crystal & case & method & remark & molecular adsorption energy (negative if bound) [eV] \\
\hline
methylated amorphous SiO2 (a model of SiOCH), with 2.8 Si-CH3 and 1.4 OH per nm² & dimethylbis(methylcyclopentadienyl)hafnium adsorbed, 1.45 nm² cell & HSE06-D3(BJ)//r2SCAN+rVV10 & not checked against measurements; one patch of a glass that a learned potential made; the slab may have a lower form & -0.95 \\
clean Cu(111) & methoxo(methyl)bis(methylcyclopentadienyl)hafnium adsorbed on a full inhibitor layer of 3-hexyne (bound by hexyne → C6H9* + ½ H2; 2.7 per nm²), 1.48 nm² supercell & r2SCAN+rVV10 & not checked against measurements & -0.72 \\